Calculations on NbNi2Al5(100) surface (I4/mmm, no. 139) (3.9 Å film) with hybrid DFT (HSE06) yield an average DOS within approximately ±0.2 eV of the Fermi level of 0.320 states/eV per atom.
With MS1, we obtain for the (110) surface of RbIO3 (Pmn21) (10.9 Å film) (remark: doubtful: it includes the strain energy of another functional's geometry) a surface energy γ of 0.21 J/m².
With DFT (PBEsol), we obtain for the point defect V_{Ta}^× in TaNi9Si2 (P4/mmm, no. 123) (48-atom cell) an average DOS within approximately ±0.4 eV of the Fermi level of 0.690 states/eV per atom.
Calculations on the point defect Ga_{In} (4-fold site) in MgMnIn4S8 (R3m, no. 160) (1 in 8) with HISS (remark: not the ground state) yield an average DOS within approximately ±0.4 eV of the Fermi level of 0.000 states/eV per atom, a total spin magnetic moment of the cell of 10 μ_B and a maximum spin magnetic moment on a single atom of 4.598 μ_B.